- a Se vacancy with added F near the interface of amorphous HfO2 on monolayer WSe2, 1.6 Å into the monolayer WSe2 from interface 1: HSE06+D3(BJ) (remark: one site in one model; includes a wider rearrangement of the stack; its depth differs with its charge; not checked against measurements) binding energy (positive if bound) relative to interstitial F 1.8 Å into the amorphous HfO2 (Fermi level at mid-gap of monolayer WSe2) 0.82 eV, binding energy (positive if bound) relative to interstitial F 1.8 Å into the amorphous HfO2 (Fermi level at the CBM of monolayer WSe2) 0.62 eV